Simulation summary

When HfZrS4 [P21/m] is calculated with MACE-MPA-0 (machine-learned potential), the average volume per atom is 21 Å3/atom. We ran PBEsol on trigonal strontium titanium tin sulfide (Sr2TiSnS6) [P-3m1] and found that its average volume per atom is 22 Å3/atom.